Calculations on the reaction O-H* + Ru(EtCp)(dmpd) → O-Ru(dmpd)* + EtCpH (Ru(EtCp)(dmpd) = (2,4-dimethylpentadienyl)(ethylcyclopentadienyl)ruthenium) on amorphous SiO<sub>2</sub> with a methylated surface, used as a model of SiOCH, having 2.8 Si-CH<sub>3</sub> and 1.4 OH per square nanometer (1.45 nm² of surface per supercell) with optB88-vdW//r2SCAN+rVV10 (remark: r2SCAN+rVV10 missed its lab check on barriers; one patch of a glass that a learned potential made; the slab may have a lower form) yield an E<sub>a</sub> from the adsorbed state of 1.64 eV and a transition-state energy relative to the separated reactants of 0.45 eV. Calculations on the reaction Cl* + H* → HCl(g) (recombinative desorption) at two bonded surface atoms (Si-Cl and Si-H) on Si(110) surface with all other surface sites capped by H (slab model with a 1.25 nm² lateral cell) with r2SCAN+rVV10 (remark: this method missed its lab check on barriers) yield a reaction barrier of 2.82 eV, a reverse barrier from the adsorbed products of 0.00 eV and a max(E<sub>j</sub> − E<sub>i</sub>) over all states i and later states j of the reaction path, including the desorbed state of 3.12 eV.